First-principles data

When the recoil ejection of TiF from the surface of surface obtained by adding 5.6 F atoms per nm² to the bare (100) face of TiN (individual trajectory after a 8.993 eV surface-normal kick toward the vacuum on TiF as a whole, linked to the slab by 5 Ti–N bonds, its Ti located 1.79 Å below the uppermost atom, 0.71 nm² cell at 0 K) is calculated with r²SCAN molecular dynamics, the force pulling the TiF back (at 10.15 fs) is 2.76 eV/Å, the force pulling the TiF back (at 21.66 fs) is 4.40 eV/Å, the force pulling the TiF back (at 34.67 fs) is 3.96 eV/Å, the force pulling the TiF back (at 50.7 fs) is 2.35 eV/Å, the force pulling the TiF back (at 70.35 fs) is 0.87 eV/Å and the force pulling the TiF back (at 95.61 fs) is 0.67 eV/Å.